Simulation summary

Q: What does GGA-PBEsol give for a supported Zn_2 cluster on bare RuO2(110) (lowest-energy 3D or upright configuration) (remark: the slab's magnetism may be an artefact)?
A: The shortest Zn-Zn distance within the cluster is 2.42 Å, the shortest distance to a surface O atom is 1.92 Å, the net Bader charge on the cluster is 1.00 e, the net Hirshfeld spin moment on the cluster is 0.0 μB and the adhesion energy against the free cluster frozen in this shape (positive if bound) is 1.64 eV.

Task: estimate the r²SCAN result for an O atom (bonded to 2 In and 1 Ga; 2.42 Å from the defect) at interstitial H (charge -1; as a hydroxyl; nearest metals Ga at 2.4 Å, Ga at 2.6 Å, In at 2.7 Å, Ga at 2.9 Å and In at 2.9 Å) in non-crystalline In-Ga oxide of metal composition In:Ga = 1:2 (remark: not checked against measurements; a learned potential made the glass; metals trap two of the electrons, and in HSE06 such forms are almost never as stable as charge +1; includes a lasting rearrangement of the glass; without the cell's charged background, about 0.2 eV higher per unit of positive charge; with the core hole its sign may differ).
Answer: initial-state O 1s binding-energy shift (relative to its element's mean in the defect-free film) -0.33 eV and initial-state O 1s binding-energy shift (relative to the same atom without the defect) 0.38 eV

Task: estimate the HSE result for F_O-N_O in ferroelectric orthorhombic HfO2 (charge +1, spin 1/2, on the O site with 3 Hf at a mean 2.10 Å and the O site with 3 Hf at a mean 2.10 Å, about C1 symmetry, nucleus: F with 3 Hf at 2.13 to 2.34 Å, part of the defect, 2.86 Å from the atom with the most spin) (remark: the electron may be partly the host's own).
Answer: net spin on the atom (in its Voronoi cell) -0.002 electrons

Q: What does r²SCAN+rVV10 give for perovskite CaTiO3 with 1 K for Ca and 1 Nb for Ti per 8 formula units (SQS, no configurational averaging, zero stress, space group: P1, pseudocubic axes: a ≤ b ≤ c) (remark: not checked against measurements; the perovskite cell's tilts and polarity may come from its cation order; the cell is polar, so this may be a frozen ferroelectric's response; includes local shifts around the defects)?
A: The ionic polarization from formal charges is 12.9 μC/cm².

Q: What does rev-vdW-DF2 give for an interstitial carbon impurity just beneath the (100) face of tungsten (1.2 C atoms/nm², lowest-energy site within 2.15 Å below the surface)?
A: The height of C above the clean surface's top atoms is -0.99 Å, the distance from C to the nearest W is 2.00 Å and the Bader charge of C is -1.43 e.

Task: estimate the HSE result for Sc-substituted wurtzite Zn0.67Mg0.33O (cation-site fraction 12.5%) with compensating cation vacancies (cation-site fraction 6.25%) (0 GPa, Zn23Mg16Sc6O48 quasirandom supercell, single configuration) (remark: not checked against measurements).
Answer: longitudinal sound speed along c at open circuit 5.93 km/s

Task: estimate the PBEsol ΔSCF on r²SCAN+rVV10 geometries result for a Cl atom (in Cl4W; bonded to W, and to Ir of the surface; one of 3 alike) of the adsorbed product of the step WCl5 → WCl4* + Cl* on bare Ir(111) (coverage 0.98 per nm²) (remark: its lab check passed, but had no case like this; the product may have lower forms).
Answer: core-level Cl 2p3/2 binding energy (from the Fermi level, calibrated to one measured line) 198.74 eV

Q: What does PBE0-D3(BJ)//ωB97X-D3(BJ) give for the complex between the products Rh(CO)4 and OH of the gas-phase RhH(CO)4 + O abstraction reaction (triplet multiplicity) (remark: not checked against measurements)?
A: The enthalpy at 298 K relative to the separated reactants is -219.3 kJ/mol.